First-principles data

formula; symmetry; system; theory; remark; result
Si; -; Tc_i, ground-state configuration in each charge state; DD-r2SCAN; -; "relaxation volume in charge state +1 with the Fermi level at the valence band maximum 2.1 Å³; trace of the relaxation volume tensor for q = +1, EF at the CBM -0.6 Å³; ∂E^f/∂ε_biax, (001) plane, tensile ε > 0, q = +1, EF = VBM -16 meV/%; dE^f/dε under [110] uniaxial tension, charge state +1, EF = EV -8 meV/%"
HfZrO4; Pc; Zn_i, alloy with ordered site occupancies, in the most stable geometry found along its diffusion pathway; DFT (PBEsol); "a rival form or path lies close; not checked against measurements"; relaxation volume of the defect with charge 0 11.5 Å³
alpha-Al2O3; -; Hf_Al, ground-state configuration in each charge state; hybrid DFT (HSE06); not checked against measurements; "relaxation volume in charge state +1 with the Fermi level at the valence band maximum 10.3 Å³; trace of the relaxation volume tensor for q = +1, EF at the CBM 18.5 Å³; ∂E^f/∂ε_biax, (001) plane, tensile ε > 0, q = +1, EF = VBM -205 meV/%; dE^f/dε under [100] uniaxial tension, charge state +1, EF = EV -72 meV/%"
Mo3Al; Pm-3n; interstitial O diffusion, at the highest-energy saddle point for 3D diffusion, O coordinated by 4 Mo and 1 Al; DFT (r2SCAN); rough, from a coarse k-mesh; relaxation volume 10.9 Å³
cubic diamond (C); -; (O_C–Ge_C) defect complex, ground-state configuration in each charge state; hybrid DFT (HSE06); -; "relaxation volume in charge state +1 with the Fermi level at the valence band maximum 12.8 Å³; trace of the relaxation volume tensor for q = +1, EF at the CBM 13.6 Å³; minimum dE_f/dε over defect orientations for biaxial tensile strain in the (001) plane, q = +1, EF at the VBM -717 meV/%; biaxial strain coefficient of the defect formation energy ((001) plane, tensile positive), highest value over all orientations, charge state +1, Fermi energy at the valence-band edge -547 meV/%; lowest slope of formation energy vs. tensile strain among defect orientations, uniaxial stress along [110], charge +1, Fermi level at the valence band maximum -458 meV/%; max. dE_f/dε over orientations (uniaxial stress ∥ [110], tensile ε > 0, q = +1, EF = E_VBM) -252 meV/%"
wurtzite AlN; P63mc; Pt on Al's site, in its lowest form at each charge; DD-r2SCAN; not checked against measurements; "relaxation volume in charge state +1 with the Fermi level at the valence band maximum 5.5 Å³; trace of the relaxation volume tensor for q = +1, EF at the CBM 12.5 Å³; ∂E^f/∂ε_biax, (001) plane, tensile ε > 0, q = +1, EF = VBM -129 meV/%; dE^f/dε under [100] uniaxial tension, charge state +1, EF = EV -46 meV/%"
beta-Ga2O3; C2/m; N on O's site next to interstitial H, in its lowest form at each charge; hybrid DFT (HSE06); not checked against measurements; "relaxation volume of the defect with charge 0 3.1 Å³; slope of the defect formation energy versus biaxial strain in the (001) plane (tensile positive) for charge state 0 -32 meV/%; dE_f/dε (uniaxial stress ∥ [100], tensile ε > 0, q = 0) 5 meV/%"
rutile SnO2; -; Cu_Sn, ground-state configuration in each charge state; DFT (r2SCAN); "the spin is unsure; not checked against measurements"; relaxation volume of the defect with charge 0 -4.6 Å³
wurtzite GaN; P63mc; B on Ga's site next to Li on Ga's site, in its lowest form at each charge; DD-r2SCAN; not checked against measurements; "relaxation volume in charge state -1 with the Fermi level at the valence band maximum -10.0 Å³; trace of the relaxation volume tensor for q = -1, EF at the CBM -16.1 Å³; ∂E^f/∂ε_biax, (001) plane, tensile ε > 0, q = -1, EF = VBM 207 meV/%; lowest slope of formation energy vs. tensile strain among defect orientations, uniaxial stress along [100], charge -1, Fermi level at the valence band maximum 42 meV/%; max. dE_f/dε over orientations (uniaxial stress ∥ [100], tensile ε > 0, q = -1, EF = E_VBM) 90 meV/%"
4H-SiC; P63mc; H_i, ground-state configuration in each charge state; hybrid DFT (HSE06); not checked against measurements; "relaxation volume in charge state +1 with the Fermi level at the valence band maximum 1.9 Å³; trace of the relaxation volume tensor for q = +1, EF at the CBM 2.3 Å³; ∂E^f/∂ε_biax, (001) plane, tensile ε > 0, q = +1, EF = VBM -74 meV/%; lowest slope of formation energy vs. tensile strain among defect orientations, uniaxial stress along [100], charge +1, Fermi level at the valence band maximum -67 meV/%; max. dE_f/dε over orientations (uniaxial stress ∥ [100], tensile ε > 0, q = +1, EF = E_VBM) -11 meV/%"
W5Si3; I4/mcm; C_i; DFT (r2SCAN); -; "defect relaxation volume (192-site supercell) 6.3 Å³; shortest defect–Si distance 1.89 Å; Bader charge of the C defect atom -2.40 e"
beta-Si3N4; -; (Si_N–O_N) defect complex, ground-state configuration in each charge state; DD-r2SCAN; not checked against measurements; "relaxation volume in charge state -2 with the Fermi level at the valence band maximum 16.5 Å³; trace of the relaxation volume tensor for q = -2, EF at the CBM 12.0 Å³; ∂E^f/∂ε_biax, (001) plane, tensile ε > 0, q = -2, EF = VBM -419 meV/%; lowest slope of formation energy vs. tensile strain among defect orientations, uniaxial stress along [100], charge -2, Fermi level at the valence band maximum -185 meV/%; max. dE_f/dε over orientations (uniaxial stress ∥ [100], tensile ε > 0, q = -2, EF = E_VBM) -62 meV/%"
ZrSiO4; I41/amd; N_O, ground-state configuration in each charge state; hybrid DFT (HSE06); not checked against measurements; relaxation volume of the defect with charge 0 2.7 Å³
ferroelectric orthorhombic HfO2; -; Sr_Hf, ground-state configuration in each charge state; DD-r2SCAN; not checked against measurements; "relaxation volume in charge state -2 with the Fermi level at the valence band maximum 14.8 Å³; trace of the relaxation volume tensor for q = -2, EF at the CBM 11.2 Å³; ∂E^f/∂ε_biax, (001) plane, tensile ε > 0, q = -2, EF = VBM -285 meV/%; dE^f/dε under [100] uniaxial tension, charge state -2, EF = EV -40 meV/%"
TaSi2; P6222; Ni_Ta; DFT (r2SCAN); -; "defect relaxation volume (243-site supercell) -3.9 Å³; shortest defect–Si distance 2.41 Å; Ni defect-atom offset from the site center, Δr 0.45 Å; Bader charge of the Ni defect atom -0.16 e"
MoSi2; I4/mmm; Al_Si; DFT (r2SCAN); -; "defect relaxation volume (225-site supercell) 2.3 Å³; shortest defect–Si distance 2.58 Å; Bader charge of the Al defect atom 1.96 e"